We ran r²SCAN on Cu3Sn (space group P63/mmc) and found that its density is 9.15 g/cm³, its energy above competing phases is 26 meV/atom, its cohesive energy is 3.71 eV/atom and its states at Fermi level is 0.24 per eV per atom. Experimentally, Cu3Sn (phase not stated) has a density of 8.9 g/cm³ (298 K).
We ran r²SCAN on hexagonal diamond silicon (space group P63/mmc) and found that its density is 2.32 g/cm³, its energy above competing phases is 13 meV/atom and its cohesive energy is 4.66 eV/atom. When Si (Fd-3m) is measured, the cohesive energy is 455.6 kJ/mol (heat of sublimation). When Si (cubic, Fd-3m) is measured, the density is 2.33 g/cm³ (298 K).
We ran r²SCAN on Ni5YZn7 (space group Imm2) and found that its density is 7.99 g/cm³, its energy above competing phases is 24 meV/atom, its cohesive energy is 3.20 eV/atom and its states at Fermi level is 0.45 per eV per atom.
When HfNbGe (space group Pnma) is calculated with r²SCAN, the density is 10.46 g/cm³, the energy above competing phases is -48 meV/atom, the cohesive energy is 6.25 eV/atom and the states at Fermi level is 0.46 per eV per atom.
We ran r²SCAN on Sc2InS (space group R-3m) and found that its density is 4.71 g/cm³, its energy above competing phases is 23 meV/atom, its cohesive energy is 4.67 eV/atom and its states at Fermi level is 0.50 per eV per atom.
When rubidium tetrathioarsenate (Rb3AsS4) (space group Pnma) is calculated with r²SCAN, the density is 3.04 g/cm³, the energy above competing phases is -68 meV/atom and the cohesive energy is 3.16 eV/atom.
When InSiTe3 (space group P63/mcm) is calculated with r2SCAN+rVV10, the density is 5.05 g/cm³, the energy above competing phases is 32 meV/atom and the cohesive energy is 3.26 eV/atom.
When NPbZr3 (space group Cmcm) is calculated with r²SCAN, the density is 8.69 g/cm³, the energy above competing phases is -12 meV/atom, the cohesive energy is 5.95 eV/atom and the states at Fermi level is 0.44 per eV per atom.
When Bi4Nd5Te (space group I4/m) is calculated with r2SCAN+rVV10, the density is 8.36 g/cm³, the energy above competing phases is 0 meV/atom and the states at Fermi level is 0.24 per eV per atom.
When Bi2InTe4 (space group R-3m) is calculated with vdW-DF-cx, the density is 7.62 g/cm³, the energy above competing phases is 16 meV/atom and the states at Fermi level is 0.53 per eV per atom.
When Mn3N (space group P6322) is calculated with r²SCAN, the density is 6.25 g/cm³, the energy above competing phases is 45 meV/atom, the cohesive energy is 3.95 eV/atom and the states at Fermi level is 0.46 per eV per atom.
When N2ThY (space group P4/mmm) is calculated with r²SCAN, the density is 8.99 g/cm³, the energy above competing phases is 28 meV/atom, the cohesive energy is 6.73 eV/atom and the states at Fermi level is 0.26 per eV per atom.